Calculated properties

r2SCAN meta-GGA run on Y2SiS (I41/amd, tetragonal) finished: lattice constant a = 5.705 Å, lattice constant c = 11.44 Å, density = 4.244 g/cm³, mean distance to the nearest neighbour = 2.853 Å, mean distance from Si to its 6 nearest neighbours = 2.856 Å
r2SCAN+rVV10 run on Sn5O6 (P21/c), Tl substituting for Sn (site 1 of 3), 5% Tl finished: lattice constant a = 13.23 Å, lattice constant b = 4.852 Å, lattice constant c = 5.879 Å, mean distance from the doped site to its 6 nearest neighbours = 2.241 Å, change in volume per atom = -0.359 %
GGA-PBEsol run on MnSe (I-4m2, tetragonal) finished: lattice constant a = 4.070 Å, lattice constant c = 5.549 Å
r2SCAN meta-GGA run on Sc2IrPtIn4 (Amm2, orthorhombic) finished: lattice constant a = 8.502 Å, lattice constant b = 3.804 Å, lattice constant c = 10.20 Å
r2SCAN meta-GGA run on ordered Sn0.125Si0.875 (P21/m, monoclinic), Ga(Sn) defect, 1/8 substitution finished: lattice constant a = 6.851 Å, lattice constant b = 3.881 Å, lattice constant c = 13.14 Å, mean distance from the doped site to its 4 nearest neighbours = 2.456 Å, change in volume per atom = -0.743 %
HSE06 hybrid DFT run on Cs2AgNbS4 (P-1, triclinic) finished: lattice constant a = 14.46 Å, lattice constant b = 6.003 Å, lattice constant c = 14.48 Å
GGA-PBEsol run on FeNiAs (P-62m, hexagonal) (remark: not the ground state) finished: lattice constant a = 5.951 Å, lattice constant c = 3.487 Å
r2SCAN meta-GGA run on Ti2Nb3Ge3 (P63/mcm, hexagonal), Sc(Ti) defect, 1/8 substitution finished: lattice constant a = 7.640 Å, mean distance from the doped site to its 8 nearest neighbours = 2.700 Å
r2SCAN meta-GGA run on GeSi5 (Cc, monoclinic) finished: lattice constant a = 6.707 Å, lattice constant b = 11.62 Å, lattice constant c = 6.708 Å
r2SCAN meta-GGA run on Ag2SnTiS4 (Pmn21, orthorhombic), Bi(Sn) defect, 1/4 substitution finished: lattice constant a = 9.032 Å, lattice constant b = 6.584 Å, lattice constant c = 6.453 Å, mean distance from the doped site to its 4 nearest neighbours = 2.760 Å, change in volume per atom = 0.229 %
GGA-PBEsol run on FeCoB2 (Amm2, orthorhombic), Ni(Co) defect, (100) biaxial strain ε_∥ = +2% (ordered-cell indexing), 16.7% Ni finished: lattice constant a = 2.941 Å, lattice constant b = 2.887 Å, lattice constant c = 7.401 Å, mean distance from the doped site to its 7 nearest neighbours = 2.149 Å, change in volume per atom = 0.118 %
r2SCAN meta-GGA run on BaAu2Sn (P63/mmc, hexagonal), In(Sn) defect, 1/8 substitution finished: lattice constant a = 4.779 Å, lattice constant c = 11.28 Å, mean distance from the doped site to its 6 nearest neighbours = 2.818 Å, change in volume per atom = -0.047 %
r2SCAN meta-GGA run on HgGa4P4Se (Cm, monoclinic), As(P) defect (site 1 of 4), 1/12 substitution finished: lattice constant a = 6.783 Å, lattice constant b = 3.917 Å, lattice constant c = 16.60 Å, mean distance from the doped site to its 4 nearest neighbours = 2.465 Å, change in volume per atom = 0.816 %
r2SCAN meta-GGA run on IrAl2 (P31m, trigonal) finished: lattice constant a = 7.106 Å, lattice constant c = 2.970 Å
r2SCAN meta-GGA run on In2Si2O7 (C2/m, monoclinic), As(O) defect (site 3 of 3), 1/28 substitution finished: lattice constant a = 6.721 Å, lattice constant b = 8.794 Å, lattice constant c = 4.739 Å, mean distance from the doped site to its nearest neighbour = 2.214 Å, change in volume per atom = 3.523 %
r2SCAN meta-GGA run on V4Ni3 (P6/mmm, hexagonal) finished: lattice constant a = 4.635 Å, lattice constant c = 4.480 Å, density = 7.566 g/cm³, mean distance to the nearest neighbour = 2.341 Å, mean distance from Ni to its 12 nearest neighbours = 2.510 Å